Q: What does r2SCAN ΔSCF on r2SCAN+rVV10 geometries give for a surface Hf atom (bonded to 6 O, and to S of the adsorbate; 1.1 Å below the adsorbate-free surface's top heavy atom) beside intact adsorbed H2S on monoclinic HfO2(001) hydroxylated to 7.6 bridged OH groups/nm² (coverage 0.95 per nm²) (remark: its lab check passed, but had no case like this; less sure for a transition metal in a compound)?
A: The Hf 4f7/2 chemical shift referenced to the substrate's own Hf 4f7/2 line is -0.01 eV, the Hf 4f7/2 XPS shift due to initial-state effects, measured from the substrate's own peak is -0.16 eV and the final-state contribution to the Hf 4f7/2 core-level shift relative to the substrate peak is 0.15 eV.